[r2SCAN+rVV10] amorphous InGaZnO4 with 6.9 OH groups/nm², Si atom (in Cl2HOSi; bonded to O and 2 Cl, and to O of the surface) of the adsorbed product of the step O-SiCl3* + H2O → O-SiCl2(OH)* + HCl (earlier: SiCl4 binds at O-H and loses Cl as HCl), coverage 0.86 × 10¹⁴ cm⁻² (remark: one small patch, and a learned potential made the glass; the surface is metastable, as it has a lower form; the product may have lower forms): bond length Si-O = 1.60 Å, shortest bond length Si-Cl = 2.04 Å, longest bond length Si-Cl = 2.09 Å, bond length Si-O (to the surface) = 1.59 Å, height above the adsorbate-free surface's top heavy atom = 0.6 Å